## VMoGaC (P-3m1)
r2SCAN results
vanadium 3d occupation number per atom: 3.9
mean energy of the filled vanadium 3d states measured from the Fermi level: -2.63 eV
molybdenum 4d occupation number per atom: 5.2
mean energy of the filled molybdenum 4d states measured from the Fermi level: -3.57 eV
gallium 4s occupation number per atom: 1.1
mean energy of the filled gallium 4s states measured from the Fermi level: -6.84 eV

## KAu(SO4)2 (C2/c)
r2SCAN results
oxygen 2p occupation number per atom: 4.8
normalized first moment of the occupied O 2p projected density of states about the VBM: -3.20 eV